DFT results

With HSE06, we obtain for a Cr dopant on an Al site (Cr_{Al}) in AlN (aluminum nitride) [F-43m] (1/27 substitution) (remark: doubtful: it includes the strain energy of another functional's geometry) a ΔE_sub of 3.51 eV.
With r2SCAN+SOC, we obtain for Ge substituting for C in LaCo3CuC [P6/mmm] (1 in 6) a ΔE_sub of 1.76 eV.
With LDA, we obtain for a Nb dopant on a Hf site (Nb_{Hf}) (site 2 of 4) in Hf4S5Se3 [P3m1] (1/12 substitution) (remark: doubtful: it includes the strain energy of another functional's geometry) a ΔE_sub of 1.95 eV.
Calculations on a Sn dopant on a Nb site (Sn_{Nb}) in AgCs2NbSe4 [Fddd] (1/4 substitution) with LDA (remark: doubtful: it includes the strain energy of another functional's geometry) yield a ΔE_sub of 2.90 eV.